Simulation summary

Rh2AgZn9 [P4/mmm] by r²SCAN → absorptive part of the interband relative permittivity at 3 eV 11, absorptive part of the interband relative permittivity at 5 eV 6.9
LaAgLi₂Br₆ [R3, #146] by HSE → theoretical minimum direct energy gap 4.74 eV, theoretical E_g^SOC 4.49 eV, theoretical E_g^dir (with SOC) 4.71 eV
FeP₂O₇ [P2₁/m, #11] by r2SCAN+U → 3d-projected local density of states at the Fermi level per eV per iron atom 0.074, 3p-projected local density of states at the Fermi level per eV per phosphorus atom 0.006, 2p-projected local density of states at the Fermi level per eV per oxygen atom 0.52
SnGa₁₂In₃ [P4/mmm, #123] by r²SCAN → 5s-projected local density of states at the Fermi level per eV per indium atom 0.10, 5p-projected local density of states at the Fermi level per eV per indium atom 0.26, 4s-projected local density of states at the Fermi level per eV per gallium atom 0.10, 4p-projected local density of states at the Fermi level per eV per gallium atom 0.29, 5s-projected local density of states at the Fermi level per eV per tin atom 0.099, 5p-projected local density of states at the Fermi level per eV per tin atom 0.29